CaGa₂TeO₆ (C2/c, monoclinic) | r²SCAN (remark: has imaginary modes) | most imaginary phonon frequency: -64 cm-1 | highest phonon frequency: 797 cm-1 | highest longitudinal phonon frequency at gamma: 795 cm-1
KPrGeSe₄ (P2₁, monoclinic) | r2SCAN+rVV10 and r2SCAN | largest shear thickness coupling k2: 1.6 % | largest clamped film e31f: 0.17 C/m² | largest harvesting figure: 0.37 GPa
BaZn2(BO3)2 (P-1) | r²SCAN | mean phonon frequency (Ba): 92 cm-1 | mean phonon frequency (Zn): 185 cm-1 | mean phonon frequency (B): 895 cm-1 | mean phonon frequency (O): 477 cm-1
SrAgAs (P6₃/mmc, hexagonal) | r²SCAN (remark: without LO-TO splitting) | highest zone-center phonon frequency: 176 cm⁻¹
Mg3WO6 (R-3), electrons | r2SCAN + SOC (remark: The electrons are so heavy that they may hop rather than move in bands, which the calculation assumes) | highest power factor over relaxation time (300 K): 13 ×10¹⁰ W/(m K² s) | highest power factor over relaxation time (600 K): 15 ×10¹⁰ W/(m K² s) | highest power factor over relaxation time (900 K): 13 ×10¹⁰ W/(m K² s)
CaMg₃O₄ (Cmmm, orthorhombic) | r²SCAN | formation energy: -2.9 eV per atom
Cr₄OF₁₁ (C2, monoclinic), at T = 600 K | r2SCAN+U | lattice thermal conductivity within one 100 nm grain (a): 6.3 W/(m K) | lattice thermal conductivity within one 100 nm grain (b): 5.0 W/(m K) | lattice thermal conductivity within one 100 nm grain (c): 4.5 W/(m K)
Cu₆TiMoSe₈ (P-42m, tetragonal), at T = 600 K | r²SCAN | frequency below which heat is carried (50%): 31 cm-1 | frequency below which heat is carried (90%): 65 cm-1